First-principles data

## the gas-phase dissociation SnMe3 → SnMe2 + CH3
r2SCAN-D4//ωB97X-D3(BJ) results
remark: not checked against measurements
bond dissociation energy at 0 K: 1.61 eV

## CrB-type HfAl
RPBE + Boltzmann transport results
remark: the same calculation in r2SCAN missed its lab check
electrical resistivity due to phonon scattering at 673 K, current along a: 38.2 micro-ohm cm
phonon-limited electrical resistivity along b at 673 K: 110 micro-ohm cm
ρ$_c$(673 K), phonon-limited: 91.6 micro-ohm cm
average electrical resistivity over crystal directions at 673 K, phonon scattering only: 65.0 micro-ohm cm

## monoclinic HfO$_2$, As-on-O substitution (As$_\text{O}$), 3-fold Hf-coordinated O site, mean distance 2.08 Å, total magnetic moment 0 μB for q = +5 and 1 μB for q = +4, metastable configuration for q = +4
DFT-HSE06 results
remark: it has rearranged away from the named sites; one charge is never the lowest (negative U); the host also self-traps holes; such energies were too low in their lab check
E$_{em}$ for hole capture at q = +4 (vertical, if radiative): 0.49 eV
vertical photoionisation energy for hole release from charge state +5: 3.89 eV

## isolated neutral Si–Pt atom pair, classical trajectories on the repulsive branch of the lowest potential curve found, at the stated c.m. energy
scalar-relativistic ωB97M-V results
remark: not checked against measurements
elastic momentum-transfer cross section Q$_m$ at 100 eV: 3.91 Å²
elastic momentum-transfer cross section Q$_m$ at 300 eV: 2.48 Å²
elastic momentum-transfer cross section Q$_m$ at 1000 eV: 1.31 Å²
elastic momentum-transfer cross section Q$_m$ at 3000 eV: 0.664 Å²

## decomposition of surface-bound CH$_2$CHCHCH$_2$ to surface-bound CH$_2$CHCCH$_2$ and hydrogen adatom on Mo(110)
rev-vdW-DF2 results
remark: not checked against measurements
reaction energy with each species adsorbed separately: -0.56 eV

## reaction ZrCpCl2* → ZrCl2* + (Cp)* on Si-terminated ZrSi2(021) (axes c < a < b)
harmonic transition-state theory on r2SCAN+rVV10//rev-vdW-DF2 results
remark: the same calculation in rev-vdW-DF2 missed its lab check on barriers; close to its periodic image, so may depend on the cell's size; the barrier may be too low, as DFT didn't follow the whole path; a much lower path may exist
log10 k$_{fwd}$ (s⁻¹) at 200 °C: -9.1
log10 k$_{fwd}$ (s⁻¹) at 300 °C: -5.2
log10 k$_{fwd}$ (s⁻¹) at 400 °C: -2.5
log10 of the reverse rate constant in s⁻¹ at 300 °C, per site at unit coverages: 3.4

## clean (100) surface of TiN, reaction MoF6 → MoF6* (between the inhibitors) at a full inhibitor layer of butanal (bound by butanal → C4H7O* + ½ H2; 5.6 per nm²), less one molecule per cell,, 1.78 nm² supercell
r2SCAN+rVV10 results
remark: not checked against measurements; a lower path may exist; the top may be a constrained point on the way into the layer
transition-state energy relative to the separated reactants: -1.36 eV
surface reaction barrier starting from the adsorbed state: 2.81 eV

## Ru(0001) (clean surface), surface Ru atom (bonded to 9 Ru, and to Cl and W of the adsorbate; 0.1 Å above the adsorbate-free surface's top heavy atom) beside reacted WOCl4 (split into Cl3OW (on Ru) and Cl (on Ru)), surface concentration Γ = 0.99 nm⁻²
PBEsol ΔSCF on r2SCAN+rVV10 geometries results
remark: its lab check passed, but had no case like this; other products may be lower
binding energy of the Ru 3d5/2 photoemission line (zero at the Fermi level, calibrated using one measured line): 279.80 eV
E$_B$(Ru 3d5/2) − E$_B$(substrate Ru 3d5/2): -0.19 eV

## gas-phase reaction GaMe2(OiPr) + NH3 → GaMe(NH2)(OiPr) + CH4
transition-state theory on ωB97M(2)//PBE0-D3(BJ) results
remark: not checked against measurements; the barrier from the reactants' complex may be much higher
log10(k$_{obs}$/s⁻¹) under pseudo-first-order conditions, 100 Pa co-reactant, 200 °C: -8.5
log10(k$_{obs}$/s⁻¹) under pseudo-first-order conditions, 100 Pa co-reactant, 300 °C: -6.6
log10(k$_{obs}$/s⁻¹) under pseudo-first-order conditions, 100 Pa co-reactant, 400 °C: -5.3

## H interstitial near the amorphous HfO$_2$/amorphous SiO$_2$ interface, 0.5 Å inside a-SiO$_2$ from interface 2, coordinated by 1 O (q = +1) or 1 Si (q = -1)
DFT-r2SCAN results
remark: one site in one model; the H stays a proton, with its electrons on the stack's own atoms; the same calculation in HSE06 missed its lab check
defect effective U parameter centered on charge state 0: -3.01 eV

## decomposition of adsorbed Al(N(CH$_3$)$_2$)Br$_2$ to adsorbed AlBr$_2$ and N(CH$_3$)$_2$ on aluminum-terminated Al$_3$Ti(110)
harmonic transition-state theory on r2SCAN+rVV10//rev-vdW-DF2 results
remark: the same calculation in rev-vdW-DF2 missed its lab check on barriers
log10 k$_{fwd}$ (s⁻¹) at 200 °C: 3.4
log10 k$_{fwd}$ (s⁻¹) at 300 °C: 5.2
log10 k$_{fwd}$ (s⁻¹) at 400 °C: 6.4
log10 of the reverse rate constant in s⁻¹ at 300 °C, per site at unit coverages: 7.1
log10 of the reactive uptake coefficient per gas-surface collision at T = 300 °C: 0.0

## Hf(OtBu)4 adsorbed on hydroxylated monoclinic ZrO2(-111), with 4.5 bridging OH per nm², coverage 0.56 per nm², intact
r2SCAN+rVV10 results
remark: a bond of the surface opens
shortest bond length between an O atom of the adsorbate and an Zr atom of the surface: 2.23 Å
shortest bond length between an Hf atom of the adsorbate and an O atom of the surface: 2.17 Å
shortest hydrogen bond donated by surface O-H groups, H···O distance: 1.91 Å
largest Δd(Hf-O) on adsorption: 0.237 Å
largest Δd(C-O) on adsorption: 0.057 Å
largest-magnitude change in C-C bond length on adsorption (signed): 0.020 Å